First-principles data

CH3C(C)CHCC_ads on ruthenium (0001) by r²SCAN+rVV10//rev-vdW-DF2 (remark: the same calculation in rev-vdW-DF2 missed its lab check) => energy of formation from CH4(g) and H2(g) 6.09 eV
N on O's site in amorphous InGaZnO4, at an O site originally bonded to Ga at 2.02 Å, In at 2.11 Å, In at 2.16 Å, In at 2.29 Å, Fermi level at the conduction band minimum, against ½N2 and ½O2 by HSE06 (relaxed in HSE06) (remark: a learned potential made the glass; not checked against measurements, and a related check on crystals missed; one site in one model) => formation energy at charge 0 5.11 eV, formation energy at charge -1 3.92 eV
CHCCCCH_ads on molybdenum (110) by RPBE//rev-vdW-DF2 (remark: the same calculation in rev-vdW-DF2 missed its lab check) => energy of formation from CH4(g) and H2(g) 6.18 eV
CH3NC(CH3)O adsorbed on Ir(111) by optB88-vdW//rev-vdW-DF2 (remark: the same calculation in rev-vdW-DF2 missed its lab check) => E_form using CH4, NH3, H2O and H2 gases as references 1.84 eV